Computed values

formula & space group & method & formation energy with respect to competing phases [meV/atom] \\
\hline
orthorhombic Ba$_{2}$NiH$_{6}$ & Cmce & r²SCAN & -29 \\